DFT results

When a substrate-free (100) film of beta-Ga2O3 (C2/m) made up of 6 cationic layers (In-doped, 1 In for Ga per 35 Å² cell, dopants in the second cation plane, bare, 2 × 1 lateral supercell, indexing cell 12.2 × 3.0 × 5.8 Å) is calculated with LDA on r²SCAN+rVV10 geometries (remark: the same calculation in r2SCAN+rVV10 missed its lab check), the segregation energy of indium relative to the middle of the film, negative if favourable is -0.063 eV per In.
When an M-phase (P21/c) Hf0.5Zr0.5O2 (-111) film with 6 layers of metal ions and vacuum on both sides (Hf and Zr in alternate planes, bare, 2 In on Hf sites and 1 O vacancy per 44 Å² cell, dopants in the second cation layer) is calculated with r²SCAN on r²SCAN+rVV10 geometries (remark: the same calculation in r2SCAN+rVV10 missed its lab check; includes a move of the O vacancy to the surface), the segregation energy of indium relative to the middle of the film, negative if favourable is -0.272 eV per In.